DFT results

H-decorated O vacancy near the interface of amorphous ZrO2 on amorphous Al2O3, at a depth of 0.1 Å in amorphous Al2O3 from interface 1 by DFT-r2SCAN (remark: one site in one model; includes a wider rearrangement of the stack; a lower structure may be missing; the passivant doesn't stay bonded at the defect; its depth differs with its charge; not checked against measurements) => H dissociation energy to interstitial H 4.7 Å into a-Al2O3, EF at the VBM of a-ZrO2 0.40 eV